Simulation summary

crystal & space group & system & functional & shortest nitrogen-cobalt distance [Å] & distance from N to the nearest ideal Si lattice site (vacant) [Å] \\
\hline
CoSi & P213 & N trapped at a vacancy of Si, N next to 3 Co & DFT-r2SCAN & 1.85 & 0.58 \\